Within HSE06 hybrid DFT, Fe3RuAl12 (space group Amm2) is found to have a mean Ru–neighbor distance (9 nearest neighbors) of 2.506 angstrom.